At the optB88-vdW//r²SCAN+rVV10 level, the reaction Ru(PhEt)(Et-chd) → Ru(PhEt)* + Et-chd* (Ru(PhEt)(Et-chd) = (1-ethyl-1,4-cyclohexadiene)(ethylbenzene)ruthenium) at a full inhibitor layer of trimethoxy(propyl)silane (bound by Si(nPr)(OMe)3 → SiC6H15O3* + ½ H2; 1.9 per nm²) on bare Ru(0001) (1.57 nm² cell) (remark: not checked against measurements; a higher saddle may lie on the way; from a constrained structure, not a true saddle; the inhibitors move aside, over an unknown barrier) shows a transition-state energy relative to the separated reactants of 2.12 eV, an activation barrier from the adsorbed state of 3.18 eV and a ΔE‡ shift of the TS level by the inhibitor (inhibited − uninhibited, best site on each) of 3.94 eV.
According to r²SCAN+rVV10, the reaction O-[C3H9Si]* + MoO2Cl2 → O-MoOCl2(O[C3H9Si])* at a full inhibitor layer of (dimethylamino)trimethylsilane (bound by SiMe3(NMe2) + H* → SiC3H9* + C2H7N; 2.7 per nm²), less one molecule per cell, on amorphous Al<sub>2</sub>O<sub>3</sub> surface with an OH density of 7.2 nm⁻² (cell footprint 1.11 nm²) (remark: not checked against measurements; from a constrained structure, not a true saddle; one patch of a glass that a learned potential made; the slab has a lower form) has a transition-state energy relative to the separated reactants of 0.20 eV and an activation barrier from the adsorbed state of 1.65 eV.
According to r²SCAN+rVV10, the reaction Ru(EtCp)(dmpd) → Ru(dmpd)* + EtCp* (Ru(EtCp)(dmpd) = (2,4-dimethylpentadienyl)(ethylcyclopentadienyl)ruthenium) at a full inhibitor layer of butanal (bound by butanal → C4H7O* + ½ H2; 5.6 per nm²), less one molecule per cell, on clean TiN(100) (cell footprint 1.78 nm²) (remark: not checked against measurements; a structure isn't fully relaxed; a surface atom is drawn up, over an unknown barrier; from a constrained structure, not a true saddle; its electronic state is in doubt) has a transition-state energy relative to the separated reactants of 6.10 eV, an activation barrier from the adsorbed state of 6.90 eV and a ΔE‡ shift of the TS level by the inhibitor (inhibited − uninhibited, best site on each) of 5.83 eV.
At the r²SCAN+rVV10 level, the reaction N-H* + WCl5 → N-WCl4* + HCl at a full inhibitor layer of acetic acid (bound by AcOH + NH2* → C2H3O2* + NH3; 4.3 per nm²) on amorphous Si<sub>3</sub>N<sub>4</sub>, surface groups: 4.3 NH<sub>2</sub>/nm² + 4.3 NH/nm² (cell footprint 1.16 nm²) (remark: not checked against measurements; its edge-sharing tetrahedra may be unusually reactive; one patch of a glass that a learned potential made; the slab has a lower form) shows a transition-state energy relative to the separated reactants of 0.66 eV, an activation barrier from the adsorbed state of 1.69 eV, a ΔE‡ shift of the TS level by the inhibitor (inhibited − uninhibited, best site on each) of 2.10 eV, a reaction energy before product desorption, relative to the separated reactants of -0.72 eV and a reaction energy from the separated reactants to the separated products of -0.16 eV.
According to optB88-vdW//r²SCAN+rVV10, the reaction O-H* + Ti(NMe2)4 → O-Ti(NMe2)3* + HNMe2 (Ti(NMe2)4 = tetrakis(dimethylamido)titanium) at a full inhibitor layer of bis(dimethylamino)dimethylsilane (bound by SiMe2(NMe2)2 + H* → SiC4H12N* + C2H7N; 2.0 per nm²), less one molecule per cell, on amorphous TiO2 with 4.1 OH per nm² (1.46 nm² cell) (remark: not checked against measurements; an unconfirmed saddle; one patch of a glass that a learned potential made) has a transition-state energy relative to the separated reactants of -1.07 eV and an activation barrier from the adsorbed state of 0.65 eV.
At the r²SCAN+rVV10 level, the reaction [C6H6N]* + MoO2Cl2 → Cl* + [C6H6N]MoO2Cl at a full inhibitor layer of aniline (bound by aniline + OH* → C6H6N* + H2O; 3.9 per nm²), less one molecule per cell, on amorphous Ta2O5 with 4.7 OH per nm² (1.27 nm² cell) (remark: not checked against measurements; one patch of a glass that a learned potential made; the slab has a lower form) shows a transition-state energy relative to the separated reactants of -0.08 eV, an activation barrier from the adsorbed state of 0.58 eV and a reaction energy from the separated reactants to the separated products of 0.29 eV.
At the rev-vdW-DF2//r²SCAN+rVV10 level, the reaction [C4H10O3P]H* + Hf(MeCp)2Me(OMe) → [C4H10O3P]Hf(MeCp)2(OMe)* + CH4 (Hf(MeCp)2Me(OMe) = methoxo(methyl)bis(methylcyclopentadienyl)hafnium) at a full inhibitor layer of butylphosphonic acid (bound by BuPO3H2 → PC4H10O3* + ½ H2; 5.4 per nm²), less one molecule per cell, on bare W(110) (1.48 nm² cell) (remark: not checked against measurements; the reference layer relaxed to a lower form) shows a transition-state energy relative to the separated reactants of 1.11 eV and an activation barrier from the adsorbed state of 1.69 eV.
According to PBE0-D3(BJ) on r²SCAN+rVV10 geometries, the reaction Si-CH3 + NH3 → Si-NH2 + CH4 of one molecule with one Si-CH3 bond in a-SiCN:H with 39 at.% H (modeled as Si<sub>36</sub>N<sub>22</sub>C<sub>28</sub>H<sub>54</sub>) (average of 3 typical bonds) (remark: barely checked against measurements; the glass is a bond-switching model; probably about 0.2 eV too low, to judge by coupled cluster on molecules) has an energy of the transition state with respect to the separated reactants (free molecule and glass) of 2.17 eV.
At the r²SCAN on r²SCAN+rVV10 geometries level, the reaction Si-O + HCl → Si-Cl + H-O of one molecule with one Si-O bond in OH-containing amorphous SiO<sub>2</sub> (OH/Si molar ratio 1/6, cell composition Si<sub>36</sub>O<sub>75</sub>H<sub>6</sub>) (for cleavage of one 1.61 Å bond selected for a low transition-state energy, where the attacked Si has 4 O neighbors and the departing O has 2 Si neighbors, with an Si–O–Si angle of 140°) (remark: barely checked against measurements; the glass is a bond-switching model; probably about 0.2 eV too low, to judge by coupled cluster on molecules; the highest of 2 saddles; a higher saddle may lie on the way) shows an energy of the transition state with respect to the separated reactants (free molecule and glass) of 0.93 eV and an activation energy E<sub>a</sub> from the lowest-energy pre-reaction state at the bond of 1.16 eV.
According to r²SCAN+rVV10, the reaction Si-CH3 + H2 → Si-H + CH4 of one molecule with one Si-CH3 bond in amorphous organosilicate dielectric (SiCOH) averaging 0.67 methyl groups per silicon atom (simulated as Si<sub>27</sub>C<sub>18</sub>O<sub>45</sub>H<sub>54</sub>) (scissile bond of 1.84 Å chosen to give a low-energy product, attacked Si center bearing 3 O and 1 C, departing C bearing 3 H and 1 Si, angled 107°, 112° and 113° from that bond) (remark: barely checked against measurements; the glass is a bond-switching model; other bonds change too; probably about 0.2 eV too low, to judge by coupled cluster on molecules) has an energy of the transition state with respect to the separated reactants (free molecule and glass) of 2.98 eV and an activation energy E<sub>a</sub> from the lowest-energy pre-reaction state at the bond of 2.97 eV.
According to PBE0-D3(BJ) on r²SCAN+rVV10 geometries, the reaction Si-O + H2O → Si-OH + H-O of one molecule with one Si-O bond in amorphous silicon oxycarbide with 9% C and no H (modelled as Si42C10O64) (lowest found in a search over such bonds) (remark: barely checked against measurements; the glass is a bond-switching model; probably about 0.2 eV too low, to judge by coupled cluster on molecules) has an energy of the transition state with respect to the separated reactants (free molecule and glass) of -0.15 eV.
According to HSE06-D3(BJ)//r²SCAN+rVV10, the reaction Hf(NMe2)4 → HfC8H24N4(H)* (in which the surface's O-H bond parts, with what it took from the surface in brackets; Hf(NMe2)4 = tetrakis(dimethylamido)hafnium) at a full inhibitor layer of trimethoxy(phenyl)silane (bound by SiPh(OMe)3 + H* → SiC8H11O2* + CH4O; 2.5 per nm²) on amorphous HfO2 with 6.7 OH per nm² (1.19 nm² cell) (remark: not checked against measurements; a surface atom is drawn up, over an unknown barrier; an unconfirmed saddle; one patch of a glass that a learned potential made) has a transition-state energy relative to the separated reactants of 0.91 eV, an activation barrier from the adsorbed state of 1.78 eV and a ΔE‡ shift of the TS level by the inhibitor (inhibited − uninhibited, best site on each) of 3.38 eV.
According to r²SCAN+rVV10, the reaction [C6H4N3]* + Ru(EtCp)2 → EtCp* + [C6H4N3]Ru(EtCp)* (Ru(EtCp)2 = bis(ethylcyclopentadienyl)ruthenium) at a full inhibitor layer of benzotriazole (bound by benzotriazole → C6H4N3* + ½ H2; 4.7 per nm²) on clean Cu(111) (cell footprint 1.48 nm²) (remark: not checked against measurements; a surface atom is drawn up, over an unknown barrier; from a constrained structure, not a true saddle) has a transition-state energy relative to the separated reactants of 5.88 eV and an activation barrier from the adsorbed state of 6.50 eV.
At the rev-vdW-DF2//r²SCAN+rVV10 level, the reaction MoO2Cl2 → MoO2Cl* + Cl* at a full inhibitor layer of (dimethylamino)trimethylsilane (bound by SiMe3(NMe2) → SiC5H14N* + ½ H2; 2.0 per nm²) on clean Co(0001) (cell footprint 1.47 nm²) (remark: not checked against measurements; from a constrained structure, not a true saddle) shows a transition-state energy relative to the separated reactants of -2.35 eV and an activation barrier from the adsorbed state of 0.02 eV.
According to rev-vdW-DF2//r²SCAN+rVV10, the reaction O-H* + Hf(NO3)4 → O-Hf(NO3)3* + HNO3 at a full inhibitor layer of bis(dimethylamino)dimethylsilane (bound by SiMe2(NMe2)2 + H* → SiC4H12N* + C2H7N; 2.1 per nm²) on amorphous SiO<sub>2</sub> surface with an OH density of 4.1 nm⁻² (cell footprint 1.45 nm²) (remark: not checked against measurements; from a constrained structure, not a true saddle; one patch of a glass that a learned potential made; the slab has a lower form) has a transition-state energy relative to the separated reactants of 0.53 eV, an activation barrier from the adsorbed state of 0.98 eV and a ΔE‡ shift of the TS level by the inhibitor (inhibited − uninhibited, best site on each) of 0.78 eV.
At the r²SCAN+rVV10 level, the reaction Al-O + H2O → Al-OH + H-O of one molecule with one Al-O bond in amorphous MgAl2O4 (lowest found in a search over such bonds) (remark: barely checked against measurements; a learned potential made the glass; probably about 0.2 eV too low, to judge by coupled cluster on molecules; the search is unsure in glasses with a metal; the molecule may have easier ways to react) shows an energy of the transition state with respect to the separated reactants (free molecule and glass) of -0.17 eV.
At the rev-vdW-DF2 on r²SCAN+rVV10 geometries level, the reaction Si-H + HF → Si-F + H2 of one molecule with one Si-H bond in a-SiCN:H with 21 at.% H (modeled as Si<sub>46</sub>N<sub>32</sub>C<sub>26</sub>H<sub>28</sub>) (at one Si–H bond of length 1.47 Å chosen for a low saddle-point energy, with nearest neighbours 1 H, 2 N and 1 C for the attacked atom and 1 Si for the leaving atom) (remark: barely checked against measurements; the glass is a bond-switching model; other bonds change too; this glass's gap and easiest reactions may be those of defects; probably about 0.2 eV too low, to judge by coupled cluster on molecules; the highest of 3 saddles; the H passes by way of another atom; a higher saddle may lie on the way) shows an energy of the transition state with respect to the separated reactants (free molecule and glass) of 0.56 eV and an activation energy E<sub>a</sub> from the lowest-energy pre-reaction state at the bond of 0.65 eV.
At the rev-vdW-DF2//r²SCAN+rVV10 level, the reaction Ru(tmm)(CO)3 → Ru(tmm)(CO)2* + CO* (Ru(tmm)(CO)3 = tricarbonyl(trimethylenemethane)ruthenium) at a full inhibitor layer of acetylacetone (enol) (bound by Hacac → C5H7O2* + ½ H2; 3.3 per nm²), less one molecule per cell, on clean Mo(110) (cell footprint 1.54 nm²) (remark: not checked against measurements; the top may be a constrained point on the way into the layer) shows a transition-state energy relative to the separated reactants of 0.40 eV and a ΔE‡ shift of the TS level by the inhibitor (inhibited − uninhibited, best site on each) of 5.15 eV.
At the optB88-vdW//r²SCAN+rVV10 level, the reaction O-H* + HfCl4 → O-HfCl3* + HCl at a full inhibitor layer of acetylacetone (enol) (bound by Hacac + OH* → C5H7O2* + H2O; 2.5 per nm²) on disordered RuO<sub>2</sub>/Ru(0001) with 3.8 OH nm⁻², a stand-in for ruthenium's native oxide (cell footprint 1.57 nm²) (remark: not checked against measurements; from a constrained structure, not a true saddle; its electronic state is in doubt; one patch of a glass that a learned potential made; the true top may be higher) shows a transition-state energy relative to the separated reactants of -1.10 eV, an activation barrier from the adsorbed state of 0.65 eV and a ΔE‡ shift of the TS level by the inhibitor (inhibited − uninhibited, best site on each) of -0.20 eV.
At the HSE06-D3(BJ)//r²SCAN+rVV10 level, the reaction O-H* + HfCp(OMe)3 → O-Hf(OMe)3* + CpH (HfCp(OMe)3 = (cyclopentadienyl)trimethoxohafnium) on native oxide of molybdenum, modeled as amorphous MoO<sub>3</sub> with 4.1 OH per nm² (cell footprint 1.46 nm²) (remark: r2SCAN+rVV10 missed its lab check on barriers; one patch of a glass that a learned potential made) shows a transition-state energy relative to the separated reactants of -0.46 eV.
At the PBE0-D3(BJ) on r²SCAN+rVV10 geometries level, the reaction Si-O + H2O → Si-OH + H-O of one molecule with one Si-O bond in vitreous HfSiO<sub>4</sub> (attack on Si bonded to 4 O, cleaving one typical 1.62 Å bond to O that bridges 2 Si at 140°) (remark: barely checked against measurements; a learned potential made the glass; probably about 0.2 eV too low, to judge by coupled cluster on molecules; the search is unsure in glasses with a metal; the highest of 2 saddles) shows an energy of the transition state with respect to the separated reactants (free molecule and glass) of 1.54 eV.
At the optB88-vdW//r²SCAN+rVV10 level, the reaction [C4H9S]* + MoO2Cl2 → Cl* + [C4H9S]MoO2Cl at a full inhibitor layer of butanethiol (bound by BuSH + OH* → C4H9S* + H2O; 4.1 per nm²) on OH-terminated a-WO<sub>3</sub> (4.1 OH/nm²) as a model for tungsten native oxide (cell footprint 1.46 nm²) (remark: not checked against measurements; from a constrained structure, not a true saddle; one patch of a glass that a learned potential made) shows a transition-state energy relative to the separated reactants of 0.71 eV and an activation barrier from the adsorbed state of 1.58 eV.
According to r²SCAN on r²SCAN+rVV10 geometries, the reaction Si-O + H2O → Si-OH + H-O of one molecule with one Si-O bond in organosilicate glass (SiCOH) with one methyl group to three Si (modelled as Si30C10O55H30) (at one 1.6 Å bond picked as typical, with the attacked Si bonded to 4 O, and the leaving O to 2 Si at an angle of 164° to the bond) (remark: barely checked against measurements; the glass is a bond-switching model; probably about 0.2 eV too low, to judge by coupled cluster on molecules; a higher saddle may lie on the way) has an energy of the transition state with respect to the separated reactants (free molecule and glass) of 1.72 eV and an activation energy E<sub>a</sub> from the lowest-energy pre-reaction state at the bond of 1.95 eV.
According to PBE0-D3(BJ) on r²SCAN+rVV10 geometries, the reaction Si-Si + H2O → Si-OH + H-Si of one molecule with one Si-Si bond in amorphous Si<sub>52</sub>N<sub>56</sub>H<sub>16</sub> (a model of Si-rich SiN:H at 13 at.% H concentration) (scission of a representative 2.34 Å Si–Si bond, attacked end attached to 3 N and 1 Si, leaving end to 2 N and 2 Si at 98°, 118° and 121° relative to the scissile bond) (remark: barely checked against measurements; the glass is a bond-switching model; probably about 0.2 eV too low, to judge by coupled cluster on molecules; leaves out any barrier to the bond's final parting) has an energy of the transition state with respect to the separated reactants (free molecule and glass) of 1.70 eV and an activation energy E<sub>a</sub> from the lowest-energy pre-reaction state at the bond of 1.08 eV.